Calculated properties

Within r2SCAN, manganese diffusion by exchange with a vacancy in orthorhombic IrSi [Pnma, No. 62] (on Ir's site, paired with a vacancy of Ir, axes b < a < c) (remark: not checked against measurements) is found to have a vacancy–solute binding energy, positive for attraction of 0.05 eV.